Simulation summary

orthorhombic Fe-Pt-Cu compound FePtCu (Imm2, orthorhombic) was studied in PBEsol, where its DOS within ~0.2 eV of E_F equals 0.583 states/eV per atom, its average v_F equals 4.480 10⁵ m/s, its electron spin polarization in an energy window around E_F equals -44.22 % and its largest atomic spin magnetic moment equals 2.902 μ_B.

Within r2SCAN+SOC, the (001) surface of PdTeI (P42/mmc) (5.6 Å film) is found to have a DOS within ~0.2 eV of E_F of 0.667 states/eV per atom.

HfGeS (P4/nmm) was studied in r2SCAN, where its DOS within ~0.2 eV of E_F equals 0.161 states/eV per atom.

The (110) surface of Ba4Mg5La (P4/mmm) (5.9 Å film) was studied in PBEsol (remark: doubtful), where its DOS within ~0.2 eV of E_F equals 1.246 states/eV per atom.

monoclinic HfSnS2Te2 (P2/m, monoclinic) was studied in LDA, where its DOS within ~0.2 eV of E_F equals 0.200 states/eV per atom.

Within HSE06, the (010) surface of Cs2PdAuO4 (Amm2) (5.2 Å film) is found to have a DOS within ~0.2 eV of E_F of 0.268 states/eV per atom.

Within r2SCAN, orthorhombic Pd-Au compound Pd4Au3(010) surface (Immm, orthorhombic) (3.9-Å-thick slab) is found to have a DOS within ~0.2 eV of E_F of 0.963 states/eV per atom.

The (11-20) surface of WSiC2 (R3m) (4.6 Å film) was studied in LDA, where its DOS within ~0.2 eV of E_F equals 0.452 states/eV per atom.

Within PBEsol, a film with its surfaces parallel to the (001) planes of Pt-Ni-Cu compound Pt4NiCu4 (approximately 7 Å thick, indexed in the ordered unit cell, with Au on the outermost Cu sites) (remark: doubtful) is found to have a DOS within ~0.2 eV of E_F of 0.983 states/eV per atom.

Within PBEsol, the (100) surface of VPt7 (I4/mmm) (5.8 Å film) is found to have a DOS within ~0.2 eV of E_F of 1.157 states/eV per atom, an electron spin polarization in an energy window around E_F of 12.52 % and a largest atomic spin magnetic moment of 0.559 μ_B.

Within rev-vdW-DF2, a (101) film of Zr4GaSi (about 8 Å thick (on the ordered crystal's own axes)) is found to have a DOS within ~0.2 eV of E_F of 0.937 states/eV per atom.

A film with its surfaces parallel to the (10-10) planes of Ti-In-Al compound Ti3In3Al2 (around 13 Å in thickness, indices relative to the ordered structure's axes) was studied in PBEsol, where its DOS within ~0.2 eV of E_F equals 0.746 states/eV per atom.

Within r2SCAN, tetragonal Ag-Cu compound Ag7Cu(110) surface (P4/mmm, tetragonal) (4.0-Å-thick slab) is found to have a DOS within ~0.2 eV of E_F of 0.286 states/eV per atom.

A film with its surfaces parallel to the (10-11) planes of Pd-Ag compound Pd7Ag2 (~11 Å thick ({311} of the parent cubic lattice), outermost Ag replaced by Au) was studied in HSE06, where its DOS within ~0.2 eV of E_F equals 0.865 states/eV per atom.

Within LDA, tetragonal Ni-Ag-Al compound Ni4AgAl5(110) surface (P4/mmm, tetragonal) (8.1-Å-thick slab) is found to have a DOS within ~0.2 eV of E_F of 0.458 states/eV per atom.

orthorhombic SnSi3CGe3(010) surface (Amm2, orthorhombic) (16.5-Å-thick slab) was studied in HSE06 (remark: doubtful: the cells may differ in a second way, such as a distortion that only some of them made, so their differences needn't come from the stated change), where its DOS within ~0.2 eV of E_F equals 0.218 states/eV per atom.

tetragonal Mg-Hf-Ir compound MgHf2Ir3(101) surface (P4/mmm, tetragonal) (12.0-Å-thick slab) was studied in r2SCAN, where its DOS within ~0.2 eV of E_F equals 0.409 states/eV per atom.

Within HSE06, orthorhombic Y3RhPd2InSn2(110) surface (Amm2, orthorhombic) (3.6-Å-thick slab) (remark: doubtful) is found to have a DOS within ~0.2 eV of E_F of 0.583 states/eV per atom.

The (010) surface of Ba2In2Bi2P (C2/m) (6.5 Å film) was studied in HISS, where its DOS within ~0.2 eV of E_F equals 0.181 states/eV per atom.

tetragonal Mg-Sc-Ag compound Mg4Sc3Ag(110) surface (P4/mmm, tetragonal) (9.8-Å-thick slab) was studied in PBEsol, where its DOS within ~0.2 eV of E_F equals 1.094 states/eV per atom.

Within rev-vdW-DF2, cubic Sr-Pd-Ag compound Sr2PdAg(110) surface (Fm-3m, cubic) (7.9-Å-thick slab) is found to have a DOS within ~0.2 eV of E_F of 0.471 states/eV per atom.

tetragonal scandium zirconium sulfide (ScZrS) (P4/nmm, tetragonal) was studied in r2SCAN, where its DOS within ~0.2 eV of E_F equals 0.647 states/eV per atom.

Within LDA, the (100) surface of monoclinic strontium platinum tin arsenide (SrPt2SnAs) (P2_1/m, monoclinic) (9.1-Å-thick slab) is found to have a DOS within ~0.2 eV of E_F of 0.548 states/eV per atom.

A film with its surfaces parallel to the (001) planes of Au-Ag compound Au3Ag4 (thickness of about 12 Å, with substitution of the outermost Ag by Pd) was studied in r2SCAN, where its DOS within ~0.2 eV of E_F equals 0.314 states/eV per atom.